DFT results

When subsurface interstitial N under the Ru(10-11) surface (the most weakly bound atom of an adsorbed layer of 4.5 N atoms/nm² (3 per cell), with the others left on the surface, most stable site up to 2.15 Å deep) is calculated with rev-vdW-DF2 (remark: this method missed its lab check on pure metals), the relative energy (on-surface nitrogen taken as zero) is 1.71 eV.
We ran RPBE on rescaled rev-vdW-DF2 geometries on atomic nitrogen occupying a subsurface interstice of aluminum/iridium-terminated IrAl(110) (the most weakly bound atom of an adsorbed layer of 5.9 N atoms/nm² (3 per cell), with the others left on the surface, most stable site 2.15 to 4.3 Å deep) (remark: the same calculation in rev-vdW-DF2 missed its lab check on pure metals; the layer reconstructs the surface, and other reconstructions may be lower; a whole plane shifted sideways, so it may depend on the slab's size; reference state: metastable, as a structure with two adatoms bonded lies lower) and found that its relative energy (on-surface nitrogen taken as zero) is 2.35 eV.
We ran r²SCAN+rVV10 on rescaled rev-vdW-DF2 geometries on atomic nitrogen occupying a subsurface interstice of silicon/titanium-terminated Ti5Si3(0001) (the most weakly bound atom of an adsorbed layer of 4.2 N atoms/nm² (2 per cell), with the others left on the surface, most stable site 2.15 to 4.3 Å deep) (remark: the same calculation in rev-vdW-DF2 missed its lab check on pure metals; the slab may have a lower magnetic state; reference state: metastable, as a structure with one of the layer's atoms under the surface lies lower) and found that its relative energy (on-surface nitrogen taken as zero) is -3.28 eV.
We ran RPBE on rescaled rev-vdW-DF2 geometries on subsurface interstitial N under the Al-terminated γ-TiAl(110) surface (indices of the four-atom cell, the most weakly bound atom of an adsorbed layer of 4.4 N atoms/nm² (3 per cell), with the others left on the surface, most stable site 2.15 to 5 Å deep) (remark: the same calculation in rev-vdW-DF2 missed its lab check on pure metals) and found that its relative energy (on-surface nitrogen taken as zero) is -0.82 eV.